Simulation summary

Nb<sub>2</sub>ScC<sub>2</sub> in C2/c / r²SCAN / interband ε<sub>2</sub> at 0.5 eV: 53 / interband ε<sub>2</sub> at 0.75 eV: 52 / interband ε<sub>2</sub> at 1 eV: 37 / interband ε<sub>2</sub> at 1.25 eV: 26 / interband ε<sub>2</sub> at 1.5 eV: 21 / interband ε<sub>2</sub> at 2 eV: 15
PtHfSi<sub>2</sub> in Cmcm / r²SCAN / 450 nm reflectance: 49 % / 550 nm reflectance: 55 % / 633 nm reflectance: 59 % / 650 nm reflectance: 59 %